Computed values

FeNi₁₂Sn₃ (P4/mmm, no. 123) was studied in DFT (r2SCAN), where its formation energy from the elements equals -0.12 eV per atom.
ordered La₂AgIn₀.₅Al₀.₅ (R-3m, no. 166) was studied in DFT (r2SCAN), where its slope of ln(magnetic moment) vs. ln(volume) equals -3.31 and its hydrostatic bulk modulus equals 50.2 GPa.
Within DFT (r2SCAN), YZr2Cu6 (P6/mmm) is found to have a ratio of absorption cross-section to particle volume for a small sphere suspended in water at wavelengths of 400 to 700 nm of 20 μm²/μm³ and a ratio of absorption cross-section to particle volume for a small sphere suspended in water at wavelengths of 700 to 1350 nm of 3.9 μm²/μm³.
AsTeS3 (P21/c) was studied in r2SCAN+rVV10, where its volume per atom equals 26.5 Å3/atom.